Calculated properties

* Rh2Cu (P2/m): GGA-PBEsol mean distance from the Rh site to its 12 nearest neighbours 2.638 Å